{"compound": "CeIrZn2", "space_group": "Cmcm", "method": "r2SCAN", "magnetic moment [μB/atom]": 0.0}
{"compound": "Ag8Br48Cs16LuSc7", "space_group": "#225", "method": "HSEsol", "magnetic moment [μB/atom]": 0.0}
{"compound": "Ba2GaPrS5", "space_group": "#69", "method": "r2SCAN", "remark": "4f moments left out", "magnetic moment [μB/atom]": 0.0}
{"compound": "Al4Mg8Sr", "space_group": "#139", "method": "r2SCAN", "magnetic moment [μB/atom]": 0.0}
{"compound": "Ta4CoC2", "space_group": "Cmcm", "method": "r2SCAN", "magnetic moment [μB/atom]": 0.0}
{"compound": "K2MnP2", "space_group": "#72", "method": "r2SCAN", "remark": "the magnetic order is undecided", "magnetic moment [μB/atom]": 0.6}
{"compound": "Ag7Ba2", "space_group": "#166", "method": "r2SCAN", "magnetic moment [μB/atom]": 0.0}
{"compound": "O2Sb3Sr6", "space_group": "#139", "method": "r2SCAN+rVV10", "magnetic moment [μB/atom]": 0.0}
{"compound": "Ti6Pb2O", "space_group": "P-3m1", "method": "r2SCAN", "remark": "the magnetic order is undecided", "magnetic moment [μB/atom]": 0.0}
{"compound": "AsCrFeO3Sr2", "space_group": "#129", "method": "r2SCAN", "magnetic moment [μB/atom]": 0.0}
{"compound": "MgInPSe", "space_group": "R3m", "method": "r2SCAN+rVV10", "magnetic moment [μB/atom]": 0.0}
{"compound": "Cd2O7P2", "space_group": "#2", "method": "r2SCAN+rVV10", "magnetic moment [μB/atom]": 0.0}
{"compound": "ordered MgGeAs1.5P0.5", "space_group": "#5", "method": "r2SCAN+rVV10", "magnetic moment [μB/atom]": 0.0}
{"compound": "Ba2P3Pd7Zn", "space_group": "#119", "method": "r2SCAN", "magnetic moment [μB/atom]": 0.0}
{"compound": "Pt2S3", "space_group": "Pmmn", "method": "r2SCAN+rVV10", "magnetic moment [μB/atom]": 0.0}
{"compound": "GeTe4Zn2", "space_group": "#82", "method": "HSE06+D3", "magnetic moment [μB/atom]": 0.0}